Sc4Ir2Au (R-3m) by GGA-PBEsol -> formation energy from the elements -0.83 eV/atom
IrGe2 (Fm-3m, no. 225) by MS-PBEl -> formation energy from the elements -0.29 eV/atom
Cd5SSe2Te2 (R3m) by r²SCAN -> formation energy from the elements -0.67 eV/atom
LaMn2Ge2N (Cmmm) by optB86b-vdW (remark: doubtful: it includes the strain energy of another functional's geometry) -> formation energy from the elements -0.61 eV/atom
Cs2KYNb2O8 (P3m1, no. 156) by GGA-PBEsol -> formation energy from the elements -2.66 eV/atom
TlPS3 (Immm, no. 71) by r²SCAN -> formation energy from the elements -0.44 eV/atom
ordered Hg0.4Zn0.6Se0.2Te0.8 (R3m, no. 160) by r²SCAN -> formation energy from the elements -0.41 eV/atom
KAuO2 (C2/m, no. 12) by RPA@r2SCAN -> formation energy from the elements -0.84 eV/atom
Ca3NbSn2O9 (P-3m1, no. 164) by r²SCAN -> formation energy from the elements -2.48 eV/atom
LaGa3Al (I4mm, no. 107) by HSE (remark: doubtful: it includes the strain energy of another functional's geometry) -> formation energy from the elements -0.52 eV/atom
Hg2SnGeP4 (I-4) by GGA-PBEsol -> formation energy from the elements 0.00 eV/atom
Hg3Zn3S4Te2 (Cm, no. 8) by r2SCAN+D3(BJ) -> formation energy from the elements -0.47 eV/atom
ScMnRhPt (F-43m, no. 216) by MS2 -> formation energy from the elements -0.78 eV/atom
TiNbRu2 (Cmcm, no. 63) by GGA-PBEsol -> formation energy from the elements -0.46 eV/atom
MnTiNbAu (P4mm) by PET-OMat-S (machine-learned potential) -> formation energy from the elements -0.18 eV/atom
AgIn2AsSe2 (I-4m2, no. 119) by PET-OMat-S (machine-learned potential) -> formation energy from the elements -0.36 eV/atom
Sc2ZrZn6 (P6/mmm, no. 191) by MS-PBEl (remark: doubtful: it includes the strain energy of another functional's geometry) -> formation energy from the elements -0.37 eV/atom
Cs3SO4H (P-43m, no. 215) by HSE -> formation energy from the elements -1.51 eV/atom
monoclinic wolframite-type CuWO4 (P2/c, no. 13) by r²SCAN (remark: not the ground state) -> formation energy from the elements -1.78 eV/atom [lab value: CuWO4 (P-1): formation enthalpy = -1105 kJ/mol (298 K)]
GaAl6P7 (I-4m2, no. 119) by DFT-LDA -> formation energy from the elements -0.58 eV/atom
AuSnSb (F-43m, no. 216) by HSE -> formation energy from the elements 0.01 eV/atom
LaY2InN (P4/mmm, no. 123) by GGA-PBEsol -> formation energy from the elements -1.03 eV/atom
Sr4SbAs3H4 (Cm, no. 8) by GGA-PBEsol -> formation energy from the elements -0.69 eV/atom
Ge3Sc2Se2Te4 (R3m, no. 160) by optPBE-vdW -> formation energy from the elements -0.63 eV/atom
VAl (Cmcm, no. 63) by r²SCAN -> formation energy from the elements -0.18 eV/atom
RbSrIrH6 (F-43m, no. 216) by SevenNet-l3i5 (machine-learned potential) -> formation energy from the elements -0.48 eV/atom
Ba4Au2CuAgAs4 (Imm2, no. 44) by PET-MAD-S 1.6 (machine-learned potential) -> formation energy from the elements -1.00 eV/atom
Pb2SnSSe2 (P-3m1) by BEEF-vdW -> formation energy from the elements -0.56 eV/atom
CsVSSe2 (P-1, no. 2) by N12 -> formation energy from the elements -0.85 eV/atom
BaLa2O4 (Cmcm) by GGA-PBEsol -> formation energy from the elements -3.19 eV/atom
ordered PbSe0.5S1.5 (Pm, no. 6) by HSE -> formation energy from the elements -0.30 eV/atom
Pt2Cu5Ag (I4/mmm, no. 139) by r²SCAN -> formation energy from the elements -0.08 eV/atom